Computed values

TASK on r²SCAN geometries predicts that SiGe (F-43m) with C on 1.56% of the Si sites (3.7×10²⁰ cm⁻³) (ordered alloy, periodic array of neutral dopants, at the undoped r2SCAN lattice, no spin-orbit coupling) (remark: not checked against measurements) has an electron–dopant scattering potential (rms matrix element × cell volume) for states 0.57 Å⁻¹ apart and 0.04 eV from the band edge of 8 eV Å³.
TASK on r²SCAN geometries gives InP (F-43m) with Se replacing 3.12% of the P atoms (6.1×10²⁰ cm⁻³) (periodic array of neutral dopants, at the undoped r2SCAN+rVV10 lattice, no spin-orbit coupling) (remark: not checked against measurements) an electron–dopant scattering potential (rms matrix element × cell volume) for states 0.93 Å⁻¹ apart and 0.90 eV from the band edge of 58 eV Å³.
TASK on r²SCAN geometries gives 3C-SiC (F-43m) at a substitutional Te doping level of 4.5×10²⁰/cm³ (0.926% of C sites) (periodic array of neutral dopants, at the undoped r2SCAN lattice, no spin-orbit coupling) (remark: not checked against measurements) an electron–dopant scattering potential (rms matrix element × cell volume) for states 1.44 Å⁻¹ apart and 0.00 eV from the band edge of 280 eV Å³.
HSE06 on r²SCAN geometries gives GaAs (F-43m) at 6.25% Se occupancy of the As site (1.4×10²¹ Se atoms per cm³) (periodic array of neutral dopants, at the undoped r2SCAN lattice, no spin-orbit coupling) (remark: not checked against measurements) an electron–dopant scattering potential (rms matrix element × cell volume) for states 1.11 Å⁻¹ apart and 0.41 eV from the band edge of 45 eV Å³.
TASK on r²SCAN geometries gives S-substituted GaN (P63mc, N-site dopant fraction 2.78%, dopant concentration 1.2×10²¹ cm⁻³) (periodic array of neutral dopants, at the undoped r2SCAN lattice, no spin-orbit coupling) (remark: not checked against measurements) an electron–dopant scattering potential (rms matrix element × cell volume) for states 0.61 Å⁻¹ apart and 1.21 eV from the band edge of 47 eV Å³.
DFT (r2SCAN) gives 1.56 at.% Sb-substituted Ge (Fd-3m, impurity density 6.8×10²⁰ cm⁻³) (periodic array of neutral dopants, at the undoped r2SCAN lattice, no spin-orbit coupling, conduction band edge taken at L) (remark: not checked against measurements) an electron–dopant scattering potential (rms matrix element × cell volume) for states 0.96 Å⁻¹ apart and 0.02 eV from the band edge of 7 eV Å³.
TASK on r²SCAN geometries predicts that Te-doped Si3Ge (P-4m2, 1.5×10²¹ cm⁻³, 12.5% of Ge sites substituted) (ordered alloy, periodic array of neutral dopants, at the undoped r2SCAN lattice, no spin-orbit coupling) (remark: not checked against measurements) has an electron–dopant scattering potential (rms matrix element × cell volume) for states 1.14 Å⁻¹ apart and 0.20 eV from the band edge of 190 eV Å³.
DFT (r2SCAN) predicts that Al-substituted InGaZnO4 (R3m, 25% of the Zn sublattice, 3.1×10²¹ cm⁻³) (crystal with Ga and Zn in separate layers, periodic array of neutral dopants, at the undoped r2SCAN lattice, no spin-orbit coupling) (remark: not checked against measurements) has an electron–dopant scattering potential (rms matrix element × cell volume) for states 1.12 Å⁻¹ apart and 2.69 eV from the band edge of 4 eV Å³.
HSE06 on r²SCAN geometries gives InP (F-43m) with S on 3.12% of the P sites (6.1×10²⁰ cm⁻³) (periodic array of neutral dopants, at the undoped r2SCAN+rVV10 lattice, no spin-orbit coupling) (remark: not checked against measurements) an electron–dopant scattering potential (rms matrix element × cell volume) for states 0.93 Å⁻¹ apart and 0.90 eV from the band edge of 120 eV Å³.
DFT (r2SCAN) gives 0.781 at.% C-substituted Si (Fd-3m, impurity density 3.9×10²⁰ cm⁻³) (periodic array of neutral dopants, at the undoped r2SCAN lattice, no spin-orbit coupling) (remark: not checked against measurements) an electron–dopant scattering potential (rms matrix element × cell volume) for states 0.58 Å⁻¹ apart and 0.04 eV from the band edge of 33 eV Å³.
LAK on r²SCAN geometries gives GaAs (F-43m) with Sn on 1.56% of the Ga sites (3.4×10²⁰ cm⁻³) (periodic array of neutral dopants, at the undoped r2SCAN lattice, no spin-orbit coupling) (remark: not checked against measurements) an electron–dopant scattering potential (rms matrix element × cell volume) for states 0.96 Å⁻¹ apart and 0.43 eV from the band edge of 82 eV Å³.
TASK on r²SCAN geometries gives the monoclinic β polymorph of Ga2O3 (C2/m) with O-site H doping (site fraction 2.78%, dopant density 1.6×10²¹/cm³) (periodic array of neutral dopants, site beside 3 Ga (1 of them tetrahedral), at the undoped r2SCAN lattice, site symmetry m, no spin-orbit coupling) (remark: not checked against measurements; another form is close in energy, and other methods may prefer it) an electron–dopant scattering potential (rms matrix element × cell volume) for states 0.67 Å⁻¹ apart and 1.21 eV from the band edge of 170 eV Å³.
HSE06 on r²SCAN geometries predicts that 4H-SiC:Sn (P63mc, [Sn] = 3.0×10²¹ cm⁻³, 6.25% of Si sites) (periodic array of neutral dopants, site beside 4 C (hexagonal), at the undoped r2SCAN lattice, site symmetry 3m, no spin-orbit coupling) (remark: not checked against measurements; another form is close in energy, and other methods may prefer it) has an electron–dopant scattering potential (rms matrix element × cell volume) for states 1.18 Å⁻¹ apart and 0.00 eV from the band edge of 20 eV Å³.
DFT (r2SCAN) gives SnO2 (tetragonal, P42/mnm) with 6.25% Ti occupancy of the Sn site (1.7×10²¹ cm⁻³) (periodic array of neutral dopants, at the undoped r2SCAN lattice, no spin-orbit coupling) (remark: not checked against measurements) an electron–dopant scattering potential (rms matrix element × cell volume) for states 0.82 Å⁻¹ apart and 1.90 eV from the band edge of 75 eV Å³.